DFT results

crystal, space group, case, theory, result, measured
tetragonal TiO2, P42/nmc, constrained to the ZrO2 lattice, r2SCAN0, calculated Eg 4.13 eV, unstrained TiO2 (phase not stated): band gap = 3.2 eV (bulk)
hexagonal NbWSe4, P-6m2, [1-100] axis strained uniaxially by -1.5%, rVV10, cell volume per atom 21.9 Å3/atom, -